First-principles data

[transition-state theory on optB88-vdW//r²SCAN+rVV10] clean (110) facet of W, reaction HfCp(NMe2)3 → Hf(C5H5)(NMe2)2* + NMe2* (HfCp(NMe2)3 = (cyclopentadienyl)tris(dimethylamido)hafnium) at a full inhibitor layer of hexanethiol (bound by HexSH → C6H13S* + ½ H2; 6.1 per nm²), 1.48 nm² supercell, gas pressure 10 Pa (remark: not checked against measurements; a structure isn't fully relaxed; a surface atom is drawn up, over an unknown barrier; from a constrained structure, not a true saddle; with estimated vibrations): log10[k(250 °C)/s⁻¹] for the adsorbed precursor state reacting = -91.4
[transition-state theory on optB88-vdW//r²SCAN+rVV10] bare Mo(110), reaction MoO2Br2 → MoO2Br* + Br* at a full inhibitor layer of butanethiol (bound by BuSH → C4H9S* + ½ H2; 5.9 per nm²), 1.54 nm² cell, gas at 10 Pa (remark: not checked against measurements; from a constrained structure, not a true saddle; the inhibitors move aside, over an unknown barrier; the top may be a constrained point on the way into the layer; with estimated vibrations): log10 of the reactive sticking probability at 400 °C = -15.9
[transition-state theory on optB88-vdW//r²SCAN+rVV10] clean (0001) facet of Ru, reaction [C4H9S]* + TiI4 → I* + [C4H9S]TiI3 at a full inhibitor layer of butanethiol (bound by BuSH → C4H9S* + ½ H2; 5.7 per nm²), 1.57 nm² supercell, gas pressure 10 Pa (remark: not checked against measurements; a higher saddle may lie on the way; an inhibitor lifts off the surface, over an unknown barrier; from a constrained structure, not a true saddle; includes a rearrangement of the surface; the top may be a constrained point on the way into the layer; with estimated vibrations): Arrhenius activation energy of the reaction from the adsorbed state at 400 °C = 2.77 eV, log10[k(400 °C)/s⁻¹] for the adsorbed precursor state reacting = -8.4, common logarithm of the rate coefficient for the reverse process (per second) at 400 °C = 1.7, log10 of the reactive sticking probability at 400 °C = -20.0
[transition-state theory on HSE06-D3(BJ)//r²SCAN+rVV10] amorphous Al2O3 with 7.2 OH per nm², reaction Ru(acac)2(CO)2 → Ru(acac)2(CO)* + CO (Ru(acac)2(CO)2 = bis(acetylacetonato)dicarbonylruthenium), 2.22 nm² cell, gas at 10 Pa (remark: r2SCAN+rVV10 missed its lab check on sticking probabilities; a higher saddle may lie on the way; an unconfirmed saddle; an upper limit; one patch of a glass that a learned potential made; the slab has a lower form; with estimated vibrations): log10[k(250 °C)/s⁻¹] for the adsorbed precursor state reacting = -4.5
[optB88-vdW//r²SCAN+rVV10] bare TiN(100), (1,3-cyclohexadiene)(p-cymene)ruthenium adsorbed on a full inhibitor layer of bis(dimethylamino)dimethylsilane (bound by SiMe2(NMe2)2 → SiC4H12N* + C2H6N*; 1.1 per nm²), 1.78 nm² cell (remark: not checked against measurements): molecular adsorption energy, E(surface + molecule) − E(surface) − E(molecule) = -1.02 eV
[HSE06-D3(BJ)//r²SCAN+rVV10] amorphous HfO2 with 6.7×10¹⁴ OH/cm², reaction O-H* + Hf(NO3)4 → O-Hf(NO3)3* + HNO3 at a full inhibitor layer of acetic acid (bound by AcOH + OH* → C2H3O2* + H2O; 6.7 per nm²), less one molecule per cell,, A = 1.19 nm² per cell (remark: not checked against measurements; a surface atom is drawn up, over an unknown barrier; one patch of a glass that a learned potential made): E(adsorbed products) − E(separated reactants) = -0.48 eV, ΔE, separated reactants → separated products = -0.18 eV
[optB88-vdW//r²SCAN+rVV10] bare Cu(111), reaction C8H17S* + H2O → OctSH + OH* at a full inhibitor layer of 1-octanethiol (bound by OctSH → C8H17S* + ½ H2; 6.1 per nm²), 1.48 nm² cell (remark: r2SCAN+rVV10 missed its lab check on layers' densities and losses): E(adsorbed products) − E(separated reactants) = 0.77 eV, ΔE, separated reactants → separated products = 2.65 eV, reaction energy including product desorption, relative to the separated reactants, with the surface annealed = 2.46 eV, desorption energy of the gaseous by-product = 1.87 eV
[RPBE//r²SCAN+rVV10] non-crystalline RuO2 skin on Ru(0001) carrying 3.8 OH groups per nm² (native oxide of ruthenium, modelled), reaction O-H* + HfCpCl3 → O-Hf(C5H5)Cl2* + HCl (HfCpCl3 = trichloro(cyclopentadienyl)hafnium), A = 1.57 nm² per cell (remark: not checked against measurements; a structure isn't fully relaxed; its electronic state is in doubt; one patch of a glass that a learned potential made; other bonds change too): E(adsorbed products) − E(separated reactants) = 2.01 eV, desorption energy of the gaseous by-product = -0.75 eV
[transition-state theory on r²SCAN+rVV10] amorphous SiO2 with 4.1×10¹⁴ OH/cm², reaction O-H* + Ru(EtCp)2 → O-Ru(EtCp)* + EtCpH (Ru(EtCp)2 = bis(ethylcyclopentadienyl)ruthenium) at a full inhibitor layer of (diethylamino)trimethylsilane (bound by SiMe3(NEt2) + H* → SiC3H9* + C4H11N; 2.8 per nm²), less one molecule per cell,, 1.45 nm² supercell, gas pressure 10 Pa (remark: not checked against measurements; one patch of a glass that a learned potential made; the slab has a lower form; with estimated vibrations): log10(k_des/s⁻¹) of the gaseous product at 250 °C = 9.6
[transition-state theory on r²SCAN+rVV10] β-Si3N4(0001) with 6.0 Cl and 6.0 NH per nm², reaction N-H* + RuCp2 → N-Ru(C5H5)* + CpH (RuCp2 = bis(cyclopentadienyl)ruthenium), 1.50 nm² cell, gas at 10 Pa (remark: this method missed its lab check on sticking probabilities; a higher saddle may lie on the way): log10 of the site-normalized net reaction rate in s⁻¹ at 150 °C, with competing channels neglected = -51.6, log10 of the site-normalized net reaction rate in s⁻¹ at 250 °C, with competing channels neglected = -41.7, log10 of the site-normalized net reaction rate in s⁻¹ at 350 °C, with competing channels neglected = -34.9, log10 of the site-normalized net reaction rate in s⁻¹ at 450 °C, with competing channels neglected = -30.0
[rev-vdW-DF2//r²SCAN+rVV10] bare tetragonal W2N(001), of the β-Mo2N type, reaction Ru(EtCp)2 → C14H17Ru* + H* (by C-H scission, on the surface's metal atoms; Ru(EtCp)2 = bis(ethylcyclopentadienyl)ruthenium) at a full inhibitor layer of (dimethylamino)trimethylsilane (bound by SiMe3(NMe2) → SiC5H14N* + ½ H2; 2.0 per nm²), 1.46 nm² cell (remark: not checked against measurements; its electronic state is in doubt; the slab has a lower form): E(adsorbed products) − E(separated reactants) = 0.44 eV
[rev-vdW-DF2//r²SCAN+rVV10] hydroxylated monoclinic ZrO2(-111) with 4.5 bridging OH nm⁻², reaction Ru(acac)2(CO)2 → Ru(acac)2(CO)* + CO (Ru(acac)2(CO)2 = bis(acetylacetonato)dicarbonylruthenium), A = 1.33 nm² per cell (remark: r2SCAN+rVV10 missed its lab check on barriers; crowded by its periodic images; includes a rearrangement of the surface; the adsorbed molecule has a nearly broken bond): activation barrier from the adsorbed state = 2.63 eV
[r²SCAN+rVV10] adsorbate-free (010) face of NiSi (Miller indices referred to the Pnma cell with b shortest), reaction Hf(NMe2)4 → Hf(NMe2)3* + NMe2* (with further changes of bonds; Hf(NMe2)4 = tetrakis(dimethylamido)hafnium), A = 1.13 nm² per cell (remark: crowded by its periodic images; other bonds change too; the slab has a lower form): net Bader charge of the reacting Ni atom at the TS = -0.28 e, net Bader charge of the reacting Hf atom at the TS = 2.03 e, net Bader charge of the reacting N atom at the TS = -1.09 e
[transition-state theory on optB88-vdW//r²SCAN+rVV10] bare Pt(111), reaction [C4H9S]* + MoCl5 → Cl* + [C4H9S]MoCl4 at a full inhibitor layer of butanethiol (bound by BuSH → C4H9S* + ½ H2; 5.4 per nm²), 1.67 nm² cell, gas at 10 Pa (remark: not checked against measurements; a lower path may exist; each molecule is taken to wait as the bound ion; from a constrained structure, not a true saddle; its electronic state is in doubt; the adsorbed precursor is ionized, so this holds only at about one per cell; the separated products may be too high; the top may be a constrained point on the way into the layer; with estimated vibrations): log10 of the site-normalized net reaction rate in s⁻¹ at 250 °C, with competing channels neglected = -12.4, log10 of the site-normalized net reaction rate in s⁻¹ at 400 °C, with competing channels neglected = -9.8, log10 of the site-normalized net reaction rate in s⁻¹ at 550 °C, with competing channels neglected = -8.2
[optB88-vdW//r²SCAN+rVV10] Si(100)-(2×1) surface with one NH2 and one H per dimer and all NH2 groups aligned on one side of the row, reaction N-H* + Hf(MeCp)2Me(OMe) → N-Hf(MeCp)2(OMe)* + CH4 (Hf(MeCp)2Me(OMe) = methoxo(methyl)bis(methylcyclopentadienyl)hafnium), A = 1.18 nm² per cell (remark: r2SCAN+rVV10 missed its lab check on barriers): apparent activation energy relative to the separated reactants = 0.10 eV